Q: What does r²SCAN give for Co2ZnGa2 (P4/mbm, tetragonal)?
A: The formation energy is -0.07 eV/atom.

Task: estimate the r²SCAN result for FrNa2F3 (I4/mmm).
Answer: formation energy -2.86 eV/atom

Task: estimate the r²SCAN result for Ag4Zn5Ga2 (C2/m, monoclinic).
Answer: formation energy 0.03 eV/atom

Q: What does r²SCAN give for SrAuO2 (C2/m)?
A: The formation energy is -1.69 eV/atom.

Q: What does r²SCAN+rVV10 give for CsAg2ReBr8 (P-1)?
A: The formation energy is -0.67 eV/atom.

Task: estimate the r²SCAN+rVV10 result for C9H12O8Zn (P-1).
Answer: formation energy -0.69 eV/atom

Task: estimate the r²SCAN+rVV10 result for Ba6RhN2I3 (C2/m, monoclinic).
Answer: formation energy -1.21 eV/atom

Task: estimate the r²SCAN+rVV10 result for Fr2TlBiI6 (Fm-3m).
Answer: formation energy -1.05 eV/atom

Task: estimate the r²SCAN result for Ni5RhCu2 (Immm, orthorhombic).
Answer: formation energy 0.05 eV/atom

Q: What does r²SCAN give for MgNiZn3 (P1, triclinic)?
A: The formation energy is -0.16 eV/atom.

Task: estimate the r²SCAN result for BaLaZn2Ge2 (P-3m1).
Answer: formation energy -0.69 eV/atom

Task: estimate the r²SCAN result for Zr3Fe2Pd2As4 (Pm, monoclinic).
Answer: formation energy -0.79 eV/atom

Q: What does r²SCAN give for Li3Pd2Ga3 (R3m, rhombohedral)?
A: The formation energy is -0.56 eV/atom.

Task: estimate the r²SCAN+rVV10 result for NaCd2AlSe4 (I-42m, tetragonal).
Answer: formation energy -0.95 eV/atom

Q: What does r²SCAN give for La6CoAg2 (P2_1/c, monoclinic)?
A: The formation energy is -0.10 eV/atom.

Task: estimate the r²SCAN result for RhPtAg (P4/nmm, tetragonal).
Answer: formation energy -0.02 eV/atom

Task: estimate the r²SCAN result for ZrZn (Pm-3m).
Answer: formation energy -0.32 eV/atom

Q: What does r²SCAN+rVV10 give for CuSe6Cl2 (P-1)?
A: The formation energy is -0.24 eV/atom.

Q: What does r²SCAN give for HoNi4B (P6/mmm, hexagonal)?
A: The formation energy is -0.50 eV/atom.

Task: estimate the r²SCAN result for Hf2TaZn (P4/mmm, tetragonal).
Answer: formation energy -0.06 eV/atom

Task: estimate the r²SCAN result for Ti6Nb2Bi (P2_1/m, monoclinic).
Answer: formation energy -0.04 eV/atom

Task: estimate the r²SCAN+rVV10 result for NaPbLaBr6 (P-31c, trigonal).
Answer: formation energy -1.71 eV/atom

Q: What does r²SCAN+rVV10 give for Ba2PdSb2 (C2/m, monoclinic)?
A: The formation energy is -1.08 eV/atom.

Task: estimate the r²SCAN result for Pt2ZnGa3 (Pmc2_1, orthorhombic).
Answer: formation energy -0.55 eV/atom